Computed values

r²SCAN+rVV10//rev-vdW-DF2 predicts that Si3H8 adsorbed on Si-terminated CoSi2(111) precovered with 0.7 iPr-dad per nm² (1.49 nm² cell, iPr-dad: 1,4-diisopropyl-1,4-diazabutadiene) (remark: the same calculation in rev-vdW-DF2 missed its lab check on clean surfaces) has an adsorption energy (negative if bound) of -0.64 eV.
rev-vdW-DF2 predicts that Ir(CH2CHCH2)(CO)3(ads) on Ir(100) (remark: this method missed its lab check) has an adsorption energy (negative if bound) of -5.11 eV and a formation energy (against Ir(s), CH4(g), H2O(g) and H2(g)) of 4.59 eV.
optB88-vdW//rev-vdW-DF2 predicts that RuO4 adsorbed on Ru(0001) precovered with 5.9 CH3 per nm² (1.02 nm² cell) (remark: the same calculation in rev-vdW-DF2 missed its lab check on clean surfaces; an adsorbed state may be short-lived; it may split as it lands) has an adsorption energy (negative if bound) of -4.00 eV.
r²SCAN+rVV10//rev-vdW-DF2 predicts that N2H4 on the (321) surface of molybdenum precovered with 3.6 N(CH3)2 species per nm² (1.11 nm² cell) (remark: the same calculation in rev-vdW-DF2 missed its lab check on clean surfaces) has an adsorption energy (negative if bound) of -1.32 eV and a change in adsorption energy from the clean surface (positive if weaker) of 0.73 eV.
ωB97M-V//r²SCAN+rVV10 gives Si2H6 adsorbed on amorphous HfO2 with 6.7 F per nm² (coverage 0.84 per nm², intact) (remark: not checked against measurements; one small patch, and a learned potential made the glass; the surface is metastable, as it has a lower form) an adsorption energy (negative if bound) of -0.70 eV.
RPBE-D3//r²SCAN+rVV10 predicts that CO on GaN(10-10) where each outermost Ga holds one OH and each outermost N holds one H (coverage 1.01 per nm², intact) (remark: not checked against measurements; at best metastable, as a reacted form is lower in r2SCAN+rVV10) has an adsorption energy (negative if bound) of -0.21 eV.
optB88-vdW//rev-vdW-DF2 predicts that Rh(CH2CHCH2)3 on N-precovered Rh(111) (3.8 N/nm²) (1.57 nm² cell) (remark: the same calculation in rev-vdW-DF2 missed its lab check on clean surfaces) has an adsorption energy (negative if bound) of -1.53 eV.
optB88-vdW//rev-vdW-DF2 gives MoF5 adsorbed on Si-terminated tetragonal MoSi2(112) precovered with 6.5 CH3 per nm² (1.24 nm² cell) (remark: the same calculation in rev-vdW-DF2 missed its lab check on clean surfaces; the surface itself rearranges; the layer rearranges into a higher form than its reference, and a lower one may exist; the layer has a lower arrangement that the search missed; may include a further rebuilding of the surface) an adsorption energy (negative if bound) of -1.10 eV and a change in adsorption energy from the clean surface (positive if weaker) of 1.78 eV.